Calculated properties

Calculations on a C atom (bonded to 3 F and C; one of 2 alike) of intact adsorbed hexafluoroacetylacetone (enol) on amorphous InGaZnO4 with 6.9 OH per nm² (coverage 0.86 per nm²) with r2SCAN ΔSCF on r2SCAN+rVV10 geometries (remark: not checked against measurements; one small patch, and a learned potential made the glass; the surface is metastable, as it has a lower form; at best metastable, as a reacted form is lower; a bond of the surface opens) yield a ΔBE(C 1s) relative to the C bonded to 3 F and C in gaseous hfacH, average of 2 such atoms of -1.69 eV, an initial-state part of the C 1s shift (relative to C bonded to 3 F and C in gaseous Hhfac, a mean over 2 such atoms) of -0.71 eV and a final-state (screening) part of the C 1s shift (relative to C bonded to 3 F and C in gaseous Hhfac, a mean over 2 such atoms) of -0.98 eV.
With LAK with a full core hole on r2SCAN geometries, we obtain for an O atom (neighbours Ga at 1.84 Å (which has 4 O), Zn at 1.89 Å (4 O), Ga at 1.90 Å (4 O); 2.04 Å from the defect) at an O vacancy (charge +2; the missing O was bonded to 1 Ga and 2 Zn; nearest metals Zn at 1.9 Å, Ga at 2.2 Å, Zn at 2.6 Å, Ga at 3.2 Å and Ga at 3.9 Å) in amorphous ternary oxide containing gallium and zinc in a mole ratio of 1 to 2 (remark: such values missed their lab check; a learned potential made the glass; includes a lasting rearrangement of the glass) an O K-edge absorption onset shift relative to the same atom without the defect of 0.88 eV and a shift in the center of gravity of the O K-edge absorption relative to the same atom without the defect of 0.06 eV.
Calculations on an O atom (bonded to 3 In; 3.34 Å from the defect) at interstitial H (charge +1; as a hydroxyl; nearest metals In at 2.6 Å, In at 2.7 Å, In at 2.8 Å, In at 2.9 Å and In at 3.0 Å) in amorphous ternary oxide containing indium and zinc in a mole ratio of 5 to 1 with HSE06 on r2SCAN geometries (remark: such values missed their lab check; a learned potential made the glass) yield a ¹⁷O C_Q of 5.93 MHz.
With rev-vdW-DF2, we obtain for the reaction Ru(acac)2(CO)2* → Ru(CH3C(O)CHC(CH2)O)(acac)(CO)2* + H* on Ru(0001) precovered with 5.7 NH per nm² (1.59 nm² cell, acac: acetylacetonate) (remark: this method missed its lab check on clean surfaces' barriers; any barrier to entering the layer is left out) a TS energy vs. gas-phase reactant of -2.15 eV.
Calculations on a loss peak (mostly the twist of NH2 bonded to two Si) in the infrared difference spectrum (after less before, reacting groups only, field normal to the surface, 20 cm-1 line width) of the step N-MoCl4* + NH3 → N-MoCl3(NH2)* + HCl (earlier: MoCl5 binds at N-H and loses Cl as HCl; one surface proton had also moved) on β-Si3N4(0001) with 6.0 NH2 and 6.0 NH per nm² (1.5 nm² cell) with r2SCAN+rVV10 (remark: not checked against measurements; the product may have lower forms) yield an IR intensity loss per cell (equivalent single line of the same peak height) of 50 km/mol.
With PBE0-D3(BJ) on r2SCAN+rVV10 geometries, we obtain for the reaction Si-O + H2S → Si-SH + H-O of one molecule with one Si-O bond in amorphous HfSiO<sub>4</sub> network (representative scissile bond of 1.62 Å, attacked Si center 4-fold coordinated by O, departing O 2-fold by Si with a bond angle of 138°) (remark: a learned potential made the glass) a computed band gap E<sub>g</sub> at Γ of the pristine host (no molecule present) of 6.57 eV, a computed E<sub>g</sub> (supercell, Γ, pre-reaction complex) of 4.56 eV, a computed supercell bandgap at the Γ point in the transition state of 5.17 eV and a computed zone-centre energy gap of the cell at the product geometry of 5.62 eV.
Calculations on the aqueous cleavage of the Ge-Si bond of GeH2-Si on an edge of a ten-atom cage cut from silicon and capped with H, as on a (100) face, with Si elsewhere (a cluster model of SiGe) by HF2⁻ (3 additional explicit water molecules, 1 M etchant, direct pathway without adduct formation) with ωB97M-V/SMD//B3LYP-D4 (remark: this method missed its lab check; ωB97M-V's barriers for Ge and SiGe are far above those from measured etch rates) yield a ΔG‡(25 °C, largest rise from reactants or any earlier minimum) of 155.5 kJ mol⁻¹, a log10 of the Eyring rate constant per bond (s⁻¹) at 25 °C and 1 M etchant of -14.4 and a per-bond log_10(k<sub>TST</sub>/L mol⁻¹ s⁻¹) at 25 °C in the dilute limit of -14.4.
Calculations on a ruthenium-for-indium substitution in bixbyite indium oxide (In sublattice position coordinated by 6 O atoms, mean separation 2.18 Å, total spin magnetization 2 μB (charge state +1), 1 μB (charge state 0)) with HSE06 hybrid DFT (remark: the carrier changes its orbital on the way; a real capture probably passes through an excited state; the host also self-traps holes; such barriers missed their lab check, and real ones can be far lower) yield a ΔE<sub>b</sub> for h⁺ capture (Marcus), initial charge state 0 of 1.03 eV.
Calculations on the reaction Mo((CH3)3CN)2(N(CH3)2)2(g) + 2 SiH4(g) → MoSi2(s) + 2 CH3C(CH2)CH3(g) + 4 HCN(g) + 9 H2(g) with RPBE//rev-vdW-DF2 (remark: this method missed its lab check, putting depositions too far uphill) yield a ZPE-uncorrected reaction energy (electronic energies only) of 5.77 eV, a Gibbs reaction energy at 200 °C, all gases at 1 bar each of -3.54 eV, a Gibbs reaction energy at 300 °C, all gases at 1 bar each of -5.15 eV and a Gibbs reaction energy at 400 °C, all gases at 1 bar each of -6.78 eV.
With TASK, we obtain for a vacancy on the Ga site near the interface of Al<sub>2</sub>O<sub>3</sub> and In<sub>0.5</sub>Ga<sub>0.5</sub>As (110) (5.0 Å into the In<sub>0.5</sub>Ga<sub>0.5</sub>As from interface 1, the upper (110) face of In<sub>0.5</sub>Ga<sub>0.5</sub>As against Al<sub>2</sub>O<sub>3</sub>, site bonded to 4 As) (remark: one site in one model; the defect moves or rebonds away from this site; not converged with the cell's size; the same calculation in HSE06 missed its lab check) an effective correlation energy U_eff at charge state 0 of -0.19 eV and an effective correlation energy U_eff at charge state -1 of -0.31 eV.
Calculations on the step running along the [-111] direction on the (211) facet of tungsten (W) (Im-3m) (no reconstruction, monolayer-high, from the (734) vicinal surface with 15.6 Å wide terraces) with RPBE on rescaled PBEsol geometries (remark: the same calculation in r2SCAN+rVV10 missed its lab check; not converged with the slab's thickness or the k-mesh) yield a formation energy per step-edge period of 175 meV and an E<sub>step</sub> per unit length of 63.1 meV/Å.
With HSE06 on r2SCAN+rVV10 geometries, we obtain for a free-standing (010) slab of nonpolar orthorhombic (Pbcn) ZrO<sub>2</sub> with 6 cation layers (top and bottom surfaces each with 1 H<sub>2</sub>O added per 26 Å², Miller indices of the 5.0 × 5.6 × 5.2 Å cell) (remark: the same calculation in r2SCAN+rVV10 missed its lab check; the Pbcn crystal isn't quite a minimum; the bare film is only metastable; it may have no barrier to the lower form; only metastable) a ΔE<sub>ads</sub> per H<sub>2</sub>O vs. the bare slab (exothermic if negative) of -3.126 eV.
Calculations on an In atom (bonded to 5 O; 3.44 Å from the defect) at interstitial H (charge +1; as a hydroxyl; nearest metals In at 2.4 Å, In at 2.4 Å, Ga at 2.4 Å, Zn at 2.6 Å and Zn at 3.2 Å) in amorphous In-Ga-Zn-O (In:Ga:Zn = 3:1:2) with HSE06 on r2SCAN geometries (remark: such values missed their lab check, which had only other elements; a learned potential made the glass) yield a C_Q (e²qQ/h) of ¹¹⁵In of 118 MHz.
Calculations on an In atom (with a share of the trapped electrons; neighbours O at 2.12, 2.21, 2.22 and 2.34 Å; H at 2.11 Å; nearest metal Ga at 2.53 Å; 1.82 Å from the defect) at an O vacancy holding one H (charge -1; as H on metal; the missing O was bonded to 2 In and 1 Ga; nearest metals Ga at 1.7 Å, In at 1.8 Å, In at 2.2 Å, Ga at 3.1 Å and Ga at 3.4 Å) in amorphous In-Ga-Zn-O (In:Ga:Zn = 3:2:1) with r2SCAN ΔSCF (remark: not checked against measurements; a learned potential made the glass; it may ionize in a larger cell; metals trap two of the electrons, and in HSE06 such forms are almost never as stable as charge +1; without the cell's charged background, about 0.2 eV higher per unit of positive charge) yield a XPS chemical shift ΔE<sub>b</sub> of the In 3d level relative to its mean in the defect-free film of -0.48 eV.
With PBEsol on r2SCAN geometries, we obtain for the recoil ejection of AlF from the surface of initially bare Al(111), then modified (added F: 4.8 per nm²) (kick along the outward normal to the group AlF as a whole, which has 3 Al-F bonds to the surface and whose Al lies 1.63 Å below the highest atom, 0.83 nm² cell at 0 K) (remark: the same calculation in r2SCAN missed its lab check on differences between elements' cohesive energies) an unrelaxed binding energy of AlF (cost of removal as a neutral unit, all atoms fixed) of 6.38 eV.
Calculations on a ferroelectric Pca2_1 Hf<sub>0.5</sub>Zr<sub>0.5</sub>O<sub>2</sub>(001) film sandwiched between Mo(110) electrodes under short-circuit conditions (thickness 8 cation planes, ordered alloy, bcc Mo electrodes strained onto the film, abrupt single-domain, P with respect to cubic fluorite, top interface with its first electrode layer replaced by Al, P directed toward the top) with PBEsol on r2SCAN+rVV10 geometries (remark: the same calculation in HSE06 missed its lab check) yield an n-type SBH (polarization away from the interface) of 1.22 eV, an electron injection barrier at the electrode to which the polarization points of 0.43 eV, a hole SBH at the interface on the tail side of the polarization vector of 2.80 eV and a hole SBH at the interface on the head side of the polarization vector of 3.59 eV.
Calculations on AlN (wurtzite), Mg content 16.7% and Hf content 16.7% of cation sites ((0001) thin film, in-plane biaxial strain +1%, one Al<sub>32</sub>Mg<sub>8</sub>Hf<sub>8</sub>N<sub>48</sub> quasirandom supercell, homogeneous ferroelectric switching along the path through the planar h-BN-like configuration) with DFT (PBEsol) (remark: the same calculation in r2SCAN+rVV10 missed its lab check; real films switch at far lower fields) yield an intrinsic switching field from the maximum slope of the energy path, forward of 17.1 MV/cm and an intrinsic coercive field from max. dE/dP along the path, backward switching of 16.6 MV/cm.
Calculations on a Ga atom (with a share of the trapped electrons; neighbours O at 1.85, 1.85 and 2.00 Å; nearest metal Ga at 2.43 Å; 1.7 Å from the defect) at an O vacancy (charge 0; the missing O was bonded to 1 In and 2 Ga; nearest metals Ga at 1.1 Å, Ga at 1.7 Å, In at 2.6 Å, In at 3.0 Å and Zn at 3.3 Å) in amorphous In-Ga-Zn-O (In:Ga:Zn = 2:1:1) with LAK ΔSCF on r2SCAN geometries (remark: not checked against measurements; a learned potential made the glass) yield a XPS chemical shift ΔE<sub>b</sub> of the Ga 2p level relative to its mean in the defect-free film of -0.55 eV.
With r2SCAN+rVV10, we obtain for an O atom (in H2O, which has no bond to the surface; bonded to 2 H) of reacted H2O2 (split into H2O (with no bond to the surface) and O (on Si)) on Cl-capped Si(111) with Cl bonded 1:1 to the top-layer Si atoms (adsorption density 0.87 nm⁻²) (remark: other products may be lower) a d_O-H of 0.96 Å and a z coordinate relative to the highest non-hydrogen atom of the slab without adsorbate of 2.4 Å.
Calculations on gaseous PtBr4 (name: platinum tetrabromide) with binary-encounter-Bethe (BEB) theory on Hartree-Fock orbitals with an ωB97M-V threshold (remark: not checked against measurements; a ground state's spin is unsure) yield a total electron-impact ionization cross section at 10 eV of 0.0338 Å², a total electron-impact ionization cross section at 12 eV of 0.566 Å² and a total electron-impact ionization cross section at 15 eV of 3.33 Å².
With LC-ωPBE-D3(BJ)/SMD//B3LYP-D4, we obtain for the aqueous cleavage of the Si-O bond of SiH(SiH3)2-OH (a cluster model of silicon) by OH⁻ (3 further explicit waters, etchant at 1 mol/L, associative path) (remark: this method missed its lab check; the change with temperature is unreliable) a log10 of the Eyring rate constant per bond (s⁻¹) at 80 °C and 1 M etchant of 5.0.
With PBE0-D3(BJ)//ωB97X-D3(BJ), we obtain for the pre-reaction complex of the gas-phase protolysis Ti(NH<sub>2</sub>)<sub>3</sub>Br + NH<sub>3</sub> → Ti(NH<sub>2</sub>)<sub>4</sub> + HBr (S = 0) (remark: not checked against measurements) a ΔH(298 K) relative to separated reactants of -37.9 kJ mol⁻¹.
With rev-vdW-DF2, we obtain for a bilayer of GaSe-type Ga2SSe (Se-Ga-Ga-S from the bottom) on GaS midway between AbbA BaaB and AbbA CbbC stacking (atomic planes listed from the bottom, A/B/C for anions, layers strained to share one in-plane unit cell) (remark: not checked against measurements; sensitive to the choice of valence shells) a relative energy with respect to AbbA BaaB stacking of 12.65 meV per unit cell and an interlayer distance between facing atomic planes of 3.303 Å.
Calculations on Si/Ti-terminated Ti<sub>5</sub>Si<sub>3</sub>(0001) with adsorbed SiF<sub>3</sub>CH<sub>3</sub> with RPBE//rev-vdW-DF2 (remark: the same calculation in rev-vdW-DF2 missed its lab check; the program warned about an electronic state) yield an energy of adsorption (negative = exothermic) of -0.38 eV and a ΔE<sub>form</sub> (ref. CH<sub>4</sub>(g), SiH<sub>4</sub>(g), HF(g), H<sub>2</sub>(g)) of -3.76 eV.